First-principles data

LAK on r2SCAN geometries predicts that an O atom (bonded to 3 In and 1 Zn at 2.07 to 2.18 Å) in amorphous-phase InGaZnO4 (quenched sample no. 2, free of defects) (remark: such values missed their lab check; a learned potential made the glass) has a quadrupole coupling C_Q of ¹⁷O of 1.88 MHz.
one-shot HSE06 on r2SCAN+rVV10 orbitals and geometries gives an M-phase (P21/c) HfO2 (011) film with 8 layers of metal ions and vacuum on both sides (top and bottom surfaces each with 1 × (3 O exchanged for 2 N) per 37 Å² cell) (remark: this method missed its lab check; the k-mesh can miss a band edge) an ionisation energy (from the bulk band edge, mean of both faces) of 6.69 eV.